First-principles data

At the r2SCAN+rVV10 level, the reaction O-H* + Ti(C5Me5)(OMe)3 → O-Ti(OMe)3* + C5Me5H (first ligand exchange) on α-cristobalite SiO2(101) with 4.9 single silanols per nm² (1.63 nm² cell) shows a Hirshfeld charge at the TS geometry of the Ti atom taking part in the reaction of 0.92 e, a vacuum-aligned highest occupied eigenvalue of the slab in the final state without any gas-phase product of -7.20 eV, a slab ε_LUMO referenced to the vacuum level (after the step, any evolved gas removed) of -2.58 eV and a change in outward dipole moment per cell from the pre-reaction to the post-reaction surface (any gaseous product removed) of 0.61 e Å.